Simulation summary

Formula	Space group	Case	Method	Softest optical mode frequency at q = 0 (negative if unstable) [cm^-1]
wurtzite Si0.5Ge0.5	-	-	r²SCAN	78.97
AgBiPCl	-	sheet, +1% biaxial strain in its plane	LDA	49.56
ordered Sn0.5Ge0.25Si0.25	R3m	-	RPBE	49.34
Ag3ClBr2	P-3m1	-	SevenNet-0 (machine-learned potential)	-28.78